DFT results

harmonic transition-state theory on r2SCAN+rVV10//rev-vdW-DF2 predicts that the elementary step Al(CH3)Cl2* + * → Al(CH3)Cl* + Cl* on Ru(0001) (remark: the same calculation in rev-vdW-DF2 missed its lab check on barriers; a bond is so stretched that an adsorbate may be little more than its pieces; the path may not begin at the reactant's pose; no saddle, as the path falls straight to the products) has a base-10 logarithm of the forward reaction rate constant in s⁻¹ at 200 °C of 11.0, a base-10 logarithm of the forward reaction rate constant in s⁻¹ at 300 °C of 11.2 and a base-10 logarithm of the forward reaction rate constant in s⁻¹ at 400 °C of 11.3.
harmonic transition-state theory on r2SCAN+rVV10//rev-vdW-DF2 predicts that acac ligand fragmentation (acac* → CH3C(O)CC(CH3)O* + H*) on Ir(211) (acac: acetylacetonate) (remark: the same calculation in rev-vdW-DF2 missed its lab check on barriers) has a base-10 logarithm of the forward reaction rate constant in s⁻¹ at 200 °C of 8.1, a base-10 logarithm of the forward reaction rate constant in s⁻¹ at 300 °C of 9.0, a base-10 logarithm of the forward reaction rate constant in s⁻¹ at 400 °C of 9.7 and a log10 of the reverse rate coefficient in s⁻¹ per surface site at 300 °C, for unit coverages of the reacting species of 4.2.
harmonic transition-state theory on optB88-vdW//rev-vdW-DF2 predicts that (CH3)3CN* + O* -> CH3C(CH2)(CH3)N* + OH* on Mo (321) (remark: the same calculation in rev-vdW-DF2 missed its lab check on barriers) has a log10 of the forward rate constant in s⁻¹ at 200 °C, per site at unit coverages of -1.8, a log10 of the forward rate constant in s⁻¹ at 300 °C, per site at unit coverages of 0.6, a log10 of the forward rate constant in s⁻¹ at 400 °C, per site at unit coverages of 2.3 and a log10 of the reverse rate coefficient in s⁻¹ per surface site at 300 °C, for unit coverages of the reacting species of 2.2.
harmonic transition-state theory on rev-vdW-DF2 gives the transfer of one hydrogen atom from adsorbed Mo(NH)F5 to the Mo/N-terminated β-Mo2N(001) surface to leave adsorbed MoNF5 (remark: this method missed its lab check on barriers) a base-10 logarithm of the forward reaction rate constant in s⁻¹ at 200 °C of 6.2, a base-10 logarithm of the forward reaction rate constant in s⁻¹ at 300 °C of 7.3, a base-10 logarithm of the forward reaction rate constant in s⁻¹ at 400 °C of 8.1 and a log10 of the reverse rate coefficient in s⁻¹ per surface site at 300 °C, for unit coverages of the reacting species of 1.0.
harmonic transition-state theory on rev-vdW-DF2 gives CH3CC* + O* -> CH2CC* + OH* on Ni (111) (remark: this method missed its lab check on barriers) a log10 of the forward rate constant in s⁻¹ at 200 °C, per site at unit coverages of 0.8, a log10 of the forward rate constant in s⁻¹ at 300 °C, per site at unit coverages of 2.9, a log10 of the forward rate constant in s⁻¹ at 400 °C, per site at unit coverages of 4.3 and a log10 of the reverse rate coefficient in s⁻¹ per surface site at 300 °C, for unit coverages of the reacting species of 6.2.
harmonic transition-state theory on optB88-vdW//rev-vdW-DF2 predicts that the reaction Al(CH3)3F* → Al(CH3)3* + F* on Al-terminated RuAl(100) precovered with 16.7 F per nm² (1.07 nm² cell) (remark: the same calculation in rev-vdW-DF2 missed its lab check on clean surfaces' barriers; the surface itself rearranges; an adsorbed state may be short-lived; the barrier may be far too high, as the path may not begin at the reactant's lowest pose; the saddle has no imaginary mode on a rigid slab; the layer rearranges into a higher form than its reference, and a lower one may exist; the search may have missed a lower arrangement of the layer) has a base-10 logarithm of the forward reaction rate constant in s⁻¹ at 200 °C of 5.2, a base-10 logarithm of the forward reaction rate constant in s⁻¹ at 300 °C of 6.4, a base-10 logarithm of the forward reaction rate constant in s⁻¹ at 400 °C of 7.2 and a log10 of the reverse rate coefficient in s⁻¹ per surface site at 300 °C, for unit coverages of the reacting species of 7.1.
harmonic transition-state theory on rev-vdW-DF2 gives PF* → F* + P* on Al/Co-terminated CoAl(110) (remark: this method missed its lab check on barriers; the saddle is mainly another motion than the bond's breaking) a base-10 logarithm of the forward reaction rate constant in s⁻¹ at 200 °C of 10.8, a base-10 logarithm of the forward reaction rate constant in s⁻¹ at 300 °C of 11.1, a base-10 logarithm of the forward reaction rate constant in s⁻¹ at 400 °C of 11.3 and a log10 of the reverse rate coefficient in s⁻¹ per surface site at 300 °C, for unit coverages of the reacting species of 7.2.